At the PBEsol+DMFT at 1200 K, paramagnetic level, double perovskite WFeBa₂O₆ in Fm3̄m, No. 225 (double counting: following, kelvin: 1200) shows an energy gap from paramagnetic DMFT of 1.2 eV, a largest long-lived local moment along one axis in paramagnetic DMFT of 3.8 Bohr magnetons and a largest single-axis instantaneous local moment from dynamical mean-field theory of 3.87 Bohr magnetons.
According to DFT-r2SCAN, AgMnAs in P6₃mc, No. 186 has an enthalpy of formation of -0.12 eV atom⁻¹.
According to DFT-r2SCAN, BiAuEu in P6₃mc, No. 186 has a mass density of 11.05 g/cm³, a formation energy with respect to competing phases of 11 meV/atom, a cohesive energy of 3.45 eV atom⁻¹ and a density of states at the Fermi energy of 0.12 per eV per atom.
At the DFT-r2SCAN level, Sn₂PtMg in Fm3̄m, No. 225 shows a net spin moment of 0.00 μB per atom.
At the DFT-PBE level, CuInTe₂ (copper indium ditelluride) in Pna2₁, No. 33 shows a net spin moment of 0.00 μB per atom.
According to DFT-r2SCAN, Be₂TmGe₂ in I4/mmm, No. 139 has a V/N of 15.4 Å3/atom.
According to r2SCAN+U, RbMnBr₃ (rubidium manganese tribromide) in Cmcm, No. 63 has a magnetic energy difference ΔE = E_other − E_FM (lowest-energy other order) of -8 meV per magnetic atom.
At the DFT-HSE06 level, beta-antimony(III,V) oxide in C2/c, No. 15 shows a calculated energy gap of 3.51 eV. Measurements on SbO2 (phase not stated) find an optical gap of 2.95 eV (UV spectroscopy).
At the DFT-PBE level, SmIr4B4 in P42/n (remark: 4f moments left out) shows a net spin moment of 0.00 μB per atom.
At the DFT-r2SCAN level, MnP (manganese monophosphide) in Fm3̄m, No. 225 shows a net spin moment of 1.93 μB per atom. When MnP (Pnma) is measured, the saturation moment per atom is 0.65 μB (single crystal, 0 K).
At the DFT-r2SCAN level, Ir2B3 in P63/mmc (no spin) shows an enthalpy of formation of -0.15 eV atom⁻¹.
At the DFT-PBE level, Gd₄O₅Se in P3̄m1, No. 164 shows a V/N of 16.3 Å3/atom.
At the r2SCAN+U level, WCoHgMgO₆ in P1, No. 1 (remark: the magnetic order is undecided) shows a net spin moment of 0.20 μB per atom.
At the DFT-HSE06 level, Mg₅Pb₂Se₇ in R3̄m, No. 166 shows a calculated smallest direct gap of 2.10 eV.
According to DFT-PBEsol, Sr3TcN3 in P63/m has an enthalpy of formation of -0.73 eV atom⁻¹.
According to DFT-PBE, Ni5Ge2B in I4/mcm has a V/N of 11.2 Å3/atom.